Simulation summary

Br-modified Si(100) (5.1 Br atoms/nm² added to the clean p(2×2) buckled-dimer surface), recoil ejection of Br from the surface, 4.966 eV primary knock-on atom Br in the topmost position, 1 Br–Si bond to the slab, directed along the normal toward vacuum, 1.18 nm² cell, 0 K, one simulation by r²SCAN molecular dynamics -> force pulling the Br back (at 16.03 fs) 2.33 eV/Å, force pulling the Br back (at 34.46 fs) 2.22 eV/Å, force pulling the Br back (at 52.82 fs) 1.94 eV/Å, force pulling the Br back (at 80.64 fs) 1.06 eV/Å, force pulling the Br back (at 112.44 fs) 0.46 eV/Å, force pulling the Br back (at 152.18 fs) 0.22 eV/Å